Simulation summary

| compound | case | functional | remark | result |
|---|---|---|---|---|
| diamond (C) | substitutional B dopant complexed with interstitial C, charge 0, spin 1/2, about Cs symmetry, nucleus: C with 4 C at 1.49 to 1.55 Å, 3.41 Å from the atom with the most spin, mean of 2 alike | r2SCAN on HSE06 geometries | in a test radical the isotropic part was over 25% off the all-electron value | isotropic ¹³C hyperfine coupling a 15.3 MHz; axial ¹³C hyperfine coupling b (A∥ = a + 2b) 1.69 MHz |
| 4H-SiC | Al incorporated on the Si sublattice complexed with Cl incorporated on the C sublattice, 4H polytype, charge +1, spin 1/2, on the hexagonal site of C and the hexagonal site of Si, about Cs symmetry, nucleus: C with 4 Si at 1.88 to 1.89 Å, 4.39 Å from the atom with the most spin | HSE06 | - | isotropic ¹³C hyperfine coupling a 23.2 MHz; axial ¹³C hyperfine coupling b (A∥ = a + 2b) 1.44 MHz; net spin on the atom (in its Voronoi cell) 0.015 electrons; net s spin on the atom (in its PAW sphere) 0.003 electrons; net p spin on the atom (in its PAW sphere) 0.008 electrons |